Task: estimate the optB86b-vdW on r2SCAN geometries result for cadmium diffusing by the vacancy mechanism in titanium silicide (TiSi2) (Fddd) (on Si's site, paired with a vacancy of Si, axes a < b < c) (remark: not checked against measurements).
Answer: vacancy–solute binding energy, positive for attraction 0.53 eV